Calculated properties

formula & symmetry & method & remark & result \\
\hline
Li2Mn2(SO4)3 & C2/c & r2SCAN+U & - & shortest S–O bond length 1.46 Å; shortest Li–O bond length 1.97 Å; shortest Mn–O bond length 2.09 Å \\
LiH2F3 & Pnma, orthorhombic & HSE06 & - & calculated minimum direct band gap 10.64 eV; calculated electronic band gap E_g with SOC included 10.63 eV \\
C2H12F6N2O6P2U2 & P-1, triclinic & r2SCAN+rVV10 & - & b-axis hole effective mass 9.8 m0; effective hole mass along a direction tilted 18° from the normal to the b–c plane 44 m0 \\
Ag4I3Br & I-42m, tetragonal & r2SCAN+rVV10 & - & volume 33 Å3/atom \\
La4SiBiN & Cmcm, orthorhombic & r2SCAN+rVV10 & - & lanthanum 5d density of states at the Fermi energy per eV per lanthanum atom 0.71; lanthanum 4f density of states at the Fermi energy per eV per lanthanum atom 0.075; silicon 3p density of states at the Fermi energy per eV per silicon atom 0.19; bismuth 6s density of states at the Fermi energy per eV per bismuth atom 0.004; bismuth 6p density of states at the Fermi energy per eV per bismuth atom 0.062; nitrogen 2p density of states at the Fermi energy per eV per nitrogen atom 0.081 \\
CaMgVF6 & P-31c, trigonal & r2SCAN+U & - & Curie-Weiss temperature θ_CW -0.99 K \\
YInF6 & Fm-3m & r2SCAN & - & electron DOS mass m_de 0.67 m0; N_c at 300 K 1.4e+19 cm⁻³; gap to the next-higher conduction band 2.54 eV; m_h 4.7 m0; hole density-of-states effective mass 19 m0; effective density of states in the valence band at 300 K 2.1e+21 cm⁻³ \\
Mo5O12F3 & P1, triclinic & r2SCAN+U & - & mean Bader effective charge Q_B of Mo 2.84 e; mean Bader effective charge Q_B of O -1.00 e; mean Bader effective charge Q_B of F -0.73 e \\
Ni2Si3 & P63/mmc, hexagonal & r2SCAN & - & nickel 3d density of states at the Fermi energy per eV per nickel atom 0.26; silicon 3p density of states at the Fermi energy per eV per silicon atom 0.21 \\
Co3FeN4 & I-42m, tetragonal & r2SCAN+SOC & - & anisotropy constant K -1.86 MJ/m³; MCA energy -0.30 meV per magnetic atom; spin magnetization μ₀M 0.20 T \\
Co3Se2S2 & C2/m, monoclinic & r2SCAN & - & net spin moment 0.0 μB/atom \\
BaInAs & Pnma & r2SCAN+rVV10 & metallic, and in good metals electrons carry most of the heat & Pugh's ratio B/G 1.62; longitudinal sound velocity v_L 3.58 km/s; shear-wave speed c_s 2.08 km/s; average acoustic velocity 2.31 km/s; Debye characteristic temperature 218 K; lower limit of lattice thermal conductivity 0.43 W m-1 K-1 \\